When the (010) surface of Ba7Sb4O [C2/m] (8.5 Å film) is calculated with SevenNet-l3i5 (machine-learned potential), the surface energy is 0.3 J m-2.

We ran r²SCAN+SOC on Hf$_2$TiC$_2$(001) [C2/m, No. 12] (11.7 Å thick film) (remark: doubtful: it includes the strain energy of another functional's geometry) and found that its surface energy is 2.2 J m-2.

We ran r2SCAN on Nb$_3$WMo$_6$(100) [P2$_1$/m, No. 11] (15.0 Å thick film) and found that its surface energy is 3.2 J m-2.

We ran vdW-DF-C09 on CaCu$_2$Al(11$\bar{2}$0) [R$\bar{3}$m, No. 166] (12.6 Å thick film) (remark: doubtful: it includes the strain energy of another functional's geometry) and found that its surface energy is 1.5 J m-2.

When ordered CoGa$_{0.75}$Al$_{0.25}$(110) [P4/mmm, No. 123] (10.0 Å thick film) is calculated with PBEsol, the surface energy is 1.9 J m-2.

When the (10-10) surface of Ti2RuAl3 [P63/mmc] (8.8 Å film) is calculated with PBEsol, the surface energy is 1.7 J m-2.

When Y$_3$RhPd$_2$In$_2$Sn(010) [Amm2, No. 38] (19.7 Å thick film) is calculated with HSE12s (remark: doubtful: it includes the strain energy of another functional's geometry), the surface energy is 1.4 J m-2.

We ran HSE06 on Au$_2$AgIn$_2$(010) [Pmmn, No. 59] (9.3 Å thick film) (remark: doubtful: it includes the strain energy of another functional's geometry) and found that its surface energy is 0.7 J m-2.